Computed values

At the rev-vdW-DF2 level, SiH3CH3 on the Ni/Si-terminated (111) surface of NiSi at an initial Cl coverage of 6.9 atoms nm⁻² (simulation cell of 1.16 nm² in the surface plane) shows a net Bader charge of the adsorbate of 0.14 e, a work-function difference between the surface with and without the adsorbate of -0.54 eV and a harmonic ν_max of the adsorbate of 3053 cm⁻¹.

According to rev-vdW-DF2, SiICH3 adsorbed on Sc/Si-terminated ScSi(010) (axes c < a < b) (remark: some starts fell apart, so it may be short-lived) has a net Bader charge of the adsorbate of -0.66 e, a ΔΦ (after minus before adsorption) at one adsorbate per 1.16 nm² of 0.88 eV and a harmonic ν_max of the adsorbate of 2969 cm⁻¹.

According to rev-vdW-DF2, SiH2I2 on Si-terminated TaSi2(10-12) with 7.9 preadsorbed CH3O per nm² (simulation cell of 1.53 nm² in the surface plane) (remark: the surface itself rearranges; the layer rearranges into a lower form than its reference; an adsorbed state may be short-lived; it may split as it lands; the layer has a lower arrangement that the search missed; the search may have missed a lower arrangement of the layer; may include a further rebuilding of the surface) has a net Bader charge of the adsorbate of 0.03 e, a work-function difference between the surface with and without the adsorbate of -0.01 eV and a harmonic ν_max of the adsorbate of 2190 cm⁻¹.

At the r2SCAN+rVV10 level, thiophene adsorbed on Si(111), with one H on each top Si atom (coverage 0.87 per nm², intact) shows a net Bader charge of the adsorbate of 0.01 e and a shift in the local vacuum level above the surface upon adsorption of -0.09 eV.

According to rev-vdW-DF2, CH3 on Si-terminated CoSi2(111) with 1.8 preadsorbed PF3 per nm² (simulation cell of 1.12 nm² in the surface plane) has a net Bader charge of the adsorbate of -0.59 e, a work-function difference between the surface with and without the adsorbate of -0.12 eV and a harmonic ν_max of the adsorbate of 3054 cm⁻¹.

According to r2SCAN+rVV10, HfCp(NMe2)3 adsorbed on bare monoclinic HfO2(001) (0.95 intact molecules per nm²) (remark: partly dissociated, with a bond stretched by over 18%; the surface is metastable, as it has a lower form; a bond of the surface opens) has a net Bader charge of the adsorbate of 0.15 e and a shift in the local vacuum level above the surface upon adsorption of -0.73 eV.

At the rev-vdW-DF2 level, Cl* on Si-terminated PtSi(011) (b < a < c) pre-covered with 7.6 Pt nm⁻² (simulation cell of 1.58 nm² in the surface plane) (remark: the surface itself rearranges; the layer has a lower arrangement that the search missed) shows a net Bader charge of the adsorbate of -0.71 e, a work-function difference between the surface with and without the adsorbate of 0.04 eV and a harmonic ν_max of the adsorbate of 337 cm⁻¹.

At the r2SCAN+rVV10 level, SiHCl3 adsorbed on a bare MgO(100) slab (0.71 intact molecules per nm²) (remark: a bond of the surface opens) shows a net Bader charge of the adsorbate of -0.12 e and a shift in the local vacuum level above the surface upon adsorption of 1.00 eV.

According to r2SCAN+rVV10, CHF3 adsorbed on α-cristobalite SiO2(101) with 4.9 F per nm² (coverage 0.61 per nm², intact) has a net Bader charge of the adsorbate of -0.01 e and a shift in the local vacuum level above the surface upon adsorption of -0.07 eV.

At the rev-vdW-DF2 level, N adatom on Ir(111) already carrying 7.8 CO species/nm² (simulation cell of 1.03 nm² in the surface plane) shows a net Bader charge of the adsorbate of -0.74 e, a work-function difference between the surface with and without the adsorbate of -0.01 eV and a harmonic ν_max of the adsorbate of 553 cm⁻¹.

According to r2SCAN+rVV10, acetylacetone (enol) adsorbed on bare Cu(110) (coverage 0.93 per nm², intact) has a net Bader charge of the adsorbate of -0.37 e and a ΔΦ_ads of -0.86 eV.

At the r2SCAN+rVV10 level, AlMe2(OiPr) adsorbed on bare Al(111) (coverage 0.91 per nm², intact) (remark: some Bader basins are ill defined) shows a net Bader charge of the adsorbate of -0.36 e.

At the rev-vdW-DF2 level, Mo(PF3)6 adsorbed on Si-terminated tetragonal MoSi2(112) precovered with 1.2 N(CH3)2 per nm² (simulation cell of 1.65 nm² in the surface plane) shows a net Bader charge of the adsorbate of -0.14 e, a work-function difference between the surface with and without the adsorbate of 0.14 eV and a harmonic ν_max of the adsorbate of 908 cm⁻¹.

According to rev-vdW-DF2, CH3CH2OH on CH2CHCH2/Ru(0001) at a precoverage of 2.9 CH2CHCH2/nm² (simulation cell of 1.02 nm² in the surface plane) has a net Bader charge of the adsorbate of -0.04 e, a work-function difference between the surface with and without the adsorbate of -0.29 eV and a harmonic ν_max of the adsorbate of 3250 cm⁻¹.

At the rev-vdW-DF2 level, the cyclic adsorbate cyclo[CCHCHCHCHCH] on a Rh(100) slab shows a net Bader charge of the adsorbate of -0.25 e, a ΔΦ (after minus before adsorption) at one adsorbate per 1.16 nm² of -0.76 eV and a harmonic ν_max of the adsorbate of 3068 cm⁻¹.

According to rev-vdW-DF2, SiH2I2 at Ni-terminated Ni2Si(100) (δ phase, b < a < c axis convention) precovered by 13.4 Si per nm² (simulation cell of 1.05 nm² in the surface plane) has a net Bader charge of the adsorbate of 0.02 e, a work-function difference between the surface with and without the adsorbate of -0.37 eV and a harmonic ν_max of the adsorbate of 2193 cm⁻¹.

At the r2SCAN+rVV10 level, EtOH adsorbed on fluorinated bixbyite Y2O3(111), with 9.3 F per nm² (coverage 0.52 per nm², intact) (remark: one of several forms of this termination) shows a net Bader charge of the adsorbate of 0.03 e and a shift in the local vacuum level above the surface upon adsorption of -0.38 eV.

At the r2SCAN+rVV10 level, Si(OEt)4 adsorbed on θ-TaN(0001), with a full layer of NH in the places of the next N (1.12 intact molecules per nm²) (remark: an idealized termination) shows a net Bader charge of the adsorbate of -0.02 e and a ΔΦ_ads of -0.22 eV.

At the rev-vdW-DF2 level, SiH2CH3 adsorbed on Si-terminated IrSi(011) (axes b < a < c) precovered with 5.1 F per nm² (1.57 nm² cell) shows a net Bader charge of the adsorbate of 0.74 e, a work-function difference between the surface with and without the adsorbate of -0.41 eV and a harmonic ν_max of the adsorbate of 3028 cm⁻¹.

According to rev-vdW-DF2, cyclo[CCHCHCHCH] adsorbed on Si-terminated NiSi2(111) precovered with 7.8 O per nm² (simulation cell of 1.15 nm² in the surface plane) (remark: the surface itself rearranges; the layer rearranges into a lower form than its reference; an adsorbed state may be short-lived; the layer has a lower arrangement that the search missed; the search may have missed a lower arrangement of the layer; may include a further rebuilding of the surface) has a net Bader charge of the adsorbate of -1.55 e, a work-function difference between the surface with and without the adsorbate of -0.40 eV and a harmonic ν_max of the adsorbate of 3123 cm⁻¹.

According to r2SCAN+rVV10, W(CO)6 on GaN(0001), top Ga atoms three-quarters OH-terminated and one-quarter H2O-terminated (0.95 intact molecules per nm²) (remark: the slab has an unscreened polarization field; the surface is metastable, as it has a lower form) has a net Bader charge of the adsorbate of -0.01 e and a shift in the local vacuum level above the surface upon adsorption of -0.06 eV.

At the rev-vdW-DF2 level, I(ads) on tetragonal WSi2(112) with Si termination and 4.8 Cl(ads) per nm² already present (simulation cell of 1.24 nm² in the surface plane) (remark: the surface itself rearranges; the layer rearranges into a higher form than its reference, and a lower one may exist) shows a net Bader charge of the adsorbate of -0.41 e, a work-function difference between the surface with and without the adsorbate of -0.24 eV and a harmonic ν_max of the adsorbate of 139 cm⁻¹.

According to r2SCAN+rVV10, CoCp2 adsorbed on 4H-SiC(0001), with one H on each top Si atom (coverage 1.02 per nm², intact) (remark: the gap nearly closes, so it's sensitive to the cell and method) has a net Bader charge of the adsorbate of 0.02 e, a shift in the local vacuum level above the surface upon adsorption of -0.18 eV and an absolute Hirshfeld spin moment of the adsorbate of 0.98 μ_B.

At the rev-vdW-DF2 level, Al(acac) adsorbed on Al-terminated Ni2Al3(10-11) (acac: acetylacetonate) shows a net Bader charge of the adsorbate of -1.62 e, a ΔΦ (after minus before adsorption) at one adsorbate per 1.21 nm² of -0.23 eV and a harmonic ν_max of the adsorbate of 3060 cm⁻¹.

According to rev-vdW-DF2, MoO2F2 on Mo(110) with 23.2 preadsorbed B atoms per nm² (simulation cell of 1.12 nm² in the surface plane) has a net Bader charge of the adsorbate of -0.70 e and a work-function difference between the surface with and without the adsorbate of 0.34 eV.

At the r2SCAN+rVV10 level, Hf(NMe2)4 adsorbed on graphite(0001) (0.77 intact molecules per nm²) shows a net Bader charge of the adsorbate of 0.01 e and a ΔΦ_ads of -0.03 eV.

According to rev-vdW-DF2, Ni(tmeda)(C2H4)Cl adsorbed on Al-terminated NiAl(100) (tmeda: tetramethylethylenediamine) (remark: a bond is so stretched that an adsorbate may be little more than its pieces; some starts fell apart, so it may be short-lived) has a net Bader charge of the adsorbate of -2.00 e, a ΔΦ (after minus before adsorption) at one adsorbate per 1.49 nm² of -1.12 eV and a harmonic ν_max of the adsorbate of 3054 cm⁻¹.

At the r2SCAN+rVV10 level, XeF2 adsorbed on a free monolayer of WS2 (coverage 0.72 per nm², intact) shows a net Bader charge of the adsorbate of -0.02 e and a shift in the local vacuum level above the surface upon adsorption of 0.00 eV.

According to r2SCAN+rVV10, ZnEt2 adsorbed on fluorinated hexagonal La2O3(0001), with 15.0 F per nm² (0.83 intact molecules per nm²) (remark: one of several forms of this termination; the surface is metastable, as it has a lower form) has a net Bader charge of the adsorbate of 0.06 e and a shift in the local vacuum level above the surface upon adsorption of -0.27 eV.

At the rev-vdW-DF2 level, Cu(cyclo[CH2CH2CHCHCH2CHCHCH]) adsorbed on Al/Cu-terminated θ-CuAl2(101) shows a net Bader charge of the adsorbate of -1.29 e, a ΔΦ (after minus before adsorption) at one adsorbate per 1.41 nm² of -0.48 eV and a harmonic ν_max of the adsorbate of 3055 cm⁻¹.

At the rev-vdW-DF2 level, AlI3 adsorbed on (110)-oriented CoAl with Al/Co termination after predeposition of 17.6 Co atoms/nm² (simulation cell of 0.91 nm² in the surface plane) (remark: a pose with a barely broken bond is lower; close to its periodic image, so may depend on the cell's size; an adsorbate has partly split; an adsorbed state may be short-lived; it may split as it lands; a ligand has nearly left the adsorbed molecule) shows a net Bader charge of the adsorbate of 0.36 e, a work-function difference between the surface with and without the adsorbate of -0.19 eV and a harmonic ν_max of the adsorbate of 404 cm⁻¹.

According to r2SCAN+rVV10, MoF6/Pd(111), clean surface (0.95 intact molecules per nm²) has a net Bader charge of the adsorbate of -0.55 e and a ΔΦ_ads of 0.68 eV.